Computed values

At the DFT-r2SCAN level, NpLi6O6 (R-3m) shows an oxidation limit against Li of 2.93 V, a reduction limit against Li of 1.21 V, a capacity for Li of the first step of oxidation of 72 mAh/g and a capacity for Li of the first step of reduction of 143 mAh/g.